1. gaseous B(OiPr)3, name: triisopropoxyborane: B2GP-PLYP-D3(BJ)//ωB97X-D3(BJ) (remark: not checked against measurements) VIE 9.91 eV, adiabatic ionisation potential (AIP) for forming the rearranged cation 8.77 eV
2. α-As2Se3, S-on-Se substitution, at the 4e position coordinated by 2 As atoms, mean bond length 2.41 Å, using elemental reservoirs: HSE06 (remark: not checked against measurements) defect formation energy with EF halfway between the VBM and CBM -0.07 eV, most stable charge state with the Fermi level at midgap 0.00 e, energy of formation for net charge 0 with the electron chemical potential at the VBM -0.07 eV
3. alpha-quartz SiO2 (P3221), Al on Si's site next to C on Si's site, charge -1, atom: O with 1 C at 1.32 Å and 1 Al at 1.77 Å, 1.3 Å from the defect: PBEsol ΔSCF on r2SCAN geometries (remark: such values missed their lab check) O 1s core-electron binding energy shift (ΔCEBE) relative to the pristine lattice -1.42 eV
4. amorphous In-Ga-Zn oxide (In:Ga:Zn = 1:2:1), Ga atom (bonded to 4 O; 3.36 Å from the defect) at an O vacancy (charge 0; the missing O was bonded to 1 In and 2 Ga; nearest metals Ga at 1.4 Å, In at 1.7 Å, Ga at 2.9 Å, Zn at 3.3 Å and Ga at 3.4 Å): r2SCAN (remark: such values missed their lab check; a learned potential made the glass) nuclear quadrupole coupling constant C_Q of ⁷¹Ga -15.1 MHz, quadrupolar asymmetry 0.50
5. neon–bromine neutral-atom pair in isolation, lowest-lying electronic state obtained: scalar-relativistic r2SCAN E_HOMO at R = 1.6 Å -5.16 eV, E_HOMO at R = 1.8 Å -6.67 eV, E_HOMO at R = 2 Å -7.33 eV, E_HOMO at R = 2.2 Å -7.48 eV, E_HOMO at R = 2.4 Å -7.58 eV, E_HOMO at R = 2.6 Å -7.65 eV
6. gaseous PdOCl⁺, triplet, cation of: chlorooxopalladium: PBE0-D3(BJ)//ωB97X-D3(BJ) relative electronic energy of the quintet state (triplet = 0) 0.20 eV
7. ZB InP, Au-on-In substitution, neutral charge state, spin moment 2 μB, defect density 1×10²⁰ cm⁻³: PBEsol (partly with r2SCAN force constants) + T-matrix and Boltzmann transport (remark: the same calculation in r2SCAN missed its lab check; leaves out scattering by the defect's spin or reorientation; from a small supercell, whose images affect the defect strongly; sensitive to a small gap between the defect's levels) κL reduction at 300 K 73 %, defect-induced thermal resistivity at 300 K 54 m K/kW
8. amorphous HfO2 surface with an OH density of 6.7 nm⁻², reaction O-H* + Hf(NMe2)4 → O-Hf(NMe2)3* + HNMe2 (Hf(NMe2)4 = tetrakis(dimethylamido)hafnium) at a full inhibitor layer of (dimethylamino)trimethylsilane (bound by SiMe3(NMe2) + H* → SiC3H9* + C2H7N; 2.5 per nm²), less one molecule per cell,, 10 Pa gas pressure, 1.19 nm² cell: transition-state theory on rev-vdW-DF2//r2SCAN+rVV10 (remark: not checked against measurements; from a constrained structure, not a true saddle; one patch of a glass that a learned potential made; with estimated vibrations) log10 of the net rate per site in s⁻¹ at 150 °C, ignoring competing reactions 1.1, log10 of the net rate per site in s⁻¹ at 250 °C, ignoring competing reactions -0.2, log10 of the net rate per site in s⁻¹ at 350 °C, ignoring competing reactions -1.0
9. Pd2Al3 (#164), interstitial N atom: r2SCAN + defect scattering theory (remark: not checked against measurements; a host atom left its site as it relaxed) orientationally averaged specific residual resistivity (dilute limit) 37.0 μΩ cm per at.%, a-axis residual resistivity per atomic percent in the dilute limit 30.4 μΩ cm per at.%, c-axis residual resistivity per atomic percent in the dilute limit 50.3 μΩ cm per at.%
10. a-In–Ga–Zn–O with cation ratio In:Ga:Zn = 5:1:6, In atom (bonded to 6 O; 2.59 Å from the defect) at an O vacancy holding two H (charge +2; as one H on metal and a hydroxyl; the missing O was bonded to 2 In and 1 Ga; nearest metals Ga at 1.7 Å, In at 2.1 Å, Zn at 3.2 Å, In at 3.3 Å and Zn at 3.4 Å): LAK on r2SCAN geometries (remark: such values missed their lab check, which had only other elements; a learned potential made the glass) C_Q(¹¹⁵In) -173 MHz
11. wurtzite Al0.67Sc0.33N:Ge with 12.5% cation-site substitution and 4.17% of cation sites vacant for charge compensation, relaxed lattice parameters and positions (zero stress), one Al24Sc16Ge6N48 SQS, no configurational averaging: HSE06 (remark: the same calculation in r2SCAN+rVV10 missed its lab check) thickness-mode electromechanical coupling coefficient kt² 17.9 %
12. cleavage of the Ge–Si bond by aqueous OH⁻ in the GeH2(SiH3)-SiH3 cluster model of SiGe, direct reaction in 1 M etchant without forming an adduct, 3 extra explicit solvent waters: r2SCAN-D4/SMD//B3LYP-D4 (remark: this method missed its lab check; the change with temperature is unreliable; ωB97M-V's barriers for Ge and SiGe are far above those from measured etch rates) log10 of the Eyring rate constant per bond (s⁻¹) at 80 °C and 1 M etchant -7.3